{"formula": "Au₂NiTe₂", "sg": "Ibam", "xc": "r²SCAN", "quadrupole coupling size (Au) [MHz]": 122, "highest NQR line (Au) [MHz]": 62.2, "field gradient's asymmetry (Te)": 0.14}
{"formula": "IrRhY₂B₂N₂", "sg": "P-4m2", "xc": "r²SCAN", "quadrupole coupling size (Ir) [MHz]": 817, "highest NQR line (Ir) [MHz]": 408, "field gradient Vzz (B) [×10²¹ V/m²]": -1.04, "quadrupole coupling size (B) [MHz]": 1.02, "highest NQR line (B) [MHz]": 0.515}
{"formula": "Cs2AuCl5", "sg": "I4mm", "xc": "r²SCAN+rVV10", "quadrupole coupling size (Au) [MHz]": 146, "highest NQR line (Au) [MHz]": 72.8}
{"formula": "AuRb₂As", "sg": "Cmcm", "xc": "r²SCAN+rVV10", "quadrupole coupling size (Au) [MHz]": 687, "highest NQR line (Au) [MHz]": 344}